Computed values

[PET-OMAD-S (machine-learned potential)] tetragonal ordered Li3Sb0.5As0.5 (P4/nmm, tetragonal), (2,2) superlattice: shear modulus (Hill average) = 24.67 GPa, Young's modulus (Hill average) = 59.87 GPa, Poisson's ratio (Hill average) = 0.214, longitudinal speed of sound in a polycrystal = 4.618 km/s, transverse speed of sound in a polycrystal = 2.787 km/s, elastic Debye temperature = 367.3 K
[PET-OMat-S (machine-learned potential)] TaPdGe2 (P4/nmm): shear modulus (Hill average) = 30.18 GPa, Young's modulus (Hill average) = 84.74 GPa, elastic constant C11 = 180.8 GPa, elastic constant C12 = 177.7 GPa, elastic constant C13 = 112.4 GPa, elastic constant C33 = 176.3 GPa
[MACE-MPA-0 (machine-learned potential)] trigonal CeCoIrO6 (P312, trigonal): shear modulus (Hill average) = 43.09 GPa, Young's modulus (Hill average) = 117.7 GPa, elastic constant C11 = 230.5 GPa, elastic constant C12 = 123.3 GPa, elastic constant C13 = 117.7 GPa, elastic constant C33 = 164.8 GPa
[DFT (PBEsol)] monoclinic ordered PbS0.8Se0.2 (C2/m, monoclinic): shear modulus (Hill average) = 32.23 GPa, Young's modulus (Hill average) = 81.69 GPa, Poisson's ratio (Hill average) = 0.267, longitudinal speed of sound in a polycrystal = 3.591 km/s, transverse speed of sound in a polycrystal = 2.023 km/s
[PET-OMat-S (machine-learned potential)] orthorhombic Co2InY2 (Immm, orthorhombic): shear modulus (Hill average) = 31.00 GPa, Young's modulus (Hill average) = 82.91 GPa, Poisson's ratio (Hill average) = 0.337, longitudinal speed of sound in a polycrystal = 4.304 km/s, transverse speed of sound in a polycrystal = 2.133 km/s, elastic Debye temperature = 262.6 K
[PET-OMAD-S (machine-learned potential)] RbLiCu2Br4 (I222): shear modulus (Hill average) = 4.66 GPa, Young's modulus (Hill average) = 12.30 GPa, Poisson's ratio (Hill average) = 0.321, longitudinal speed of sound in a polycrystal = 2.117 km/s, transverse speed of sound in a polycrystal = 1.087 km/s, elastic Debye temperature = 118.8 K
[DFT (PBEsol)] monoclinic AsGeMgO8Sb (Cm, monoclinic): shear modulus (Hill average) = 43.03 GPa, Young's modulus (Hill average) = 107.6 GPa, highest zone-centre vibration of the computed cell = 897.9 cm⁻¹, energy of mixing from MgGeSb2O8 and MgGeAs2O8 in the C2/m structure = 16.12 meV/atom, Poisson's ratio (Hill average) = 0.250, longitudinal speed of sound in a polycrystal = 5.137 km/s
[DFT (PBEsol)] antiperovskite Sr3NSb (Pm-3m): shear modulus (Hill average) = 41.29 GPa, Young's modulus (Hill average) = 97.31 GPa, elastic constant C11 = 111.1 GPa, elastic constant C12 = 20.08 GPa, elastic constant C44 = 38.69 GPa, highest zone-centre vibration of the computed cell = 392.2 cm⁻¹